Calculated properties

tetragonal ZrAg₄ (I4/m, no. 87) by r2SCAN => N(E) within ~0.4 eV of E_F 0.450 states/eV per atom
hexagonal HfNbN₂ (P-6m2, no. 187), (1,1) superlattice by r2SCAN+SOC => N(E) within ~0.4 eV of E_F 0.345 states/eV per atom